{"compound": "monoclinic zirconia", "space_group": "P2_1/c, #14", "system": "Si_Zr-Ga_Zr pair, charge 0, spin 1/2, about C1 symmetry, nucleus: Si with 4 O at 1.64 to 1.66 Å, part of the defect, 2.88 Å from the atom with the most spin", "method": "PBEsol on HSE06 geometries", "remark": "a lower, rearranged state exists; the isotropic part lacks core polarization", "isotropic hyperfine constant a(²⁹Si) [MHz]": 16.9, "²⁹Si anisotropic HFCC A_aniso (A∥ = A_iso + 2A_aniso) [MHz]": -0.60}